{"formula": "CsRbPdCl6", "sg": "F-43m", "xc": "DFT-PBEsol", "formation energy per atom [eV atom⁻¹]": -1.28}
{"formula": "indium chloride InCl", "case": "film, in (001) orientation,, about 9 Å thick, with gold in place of the outermost indium", "xc": "DFT (LDA)", "VBM depth below vacuum [eV]": 6.56}
{"formula": "intermetallic RuCuAl₄(101) surface", "sg": "P4/mmm, No. 123", "case": "13.4 Å thick", "xc": "SevenNet-0 (machine-learned potential)", "specific surface energy [J/m²]": 1.08}
{"formula": "Ga4C3", "sg": "R-3m", "case": "(11-20) surface, 5.1 Å film", "xc": "DFT-PBEsol", "work function [eV]": 4.44}